Calculated properties

DFT-PBEsol gives InAlSe3 (P6_3/mmc) (keeping the YAlSe3 lattice) (remark: doubtful) a density of states N(E) averaged over approximately EF ± 0.2 eV of 0.021 states/eV per atom.
DFT-PBEsol predicts that CoNi2Si6 (Immm) ((001) in-plane biaxial strain of +3%) has a density of states N(E) averaged over approximately EF ± 0.2 eV of 0.179 states/eV per atom, a strain energy of 22.09 meV/atom and an average in-plane normal stress (+ tensile, − compressive) of 8.542 GPa.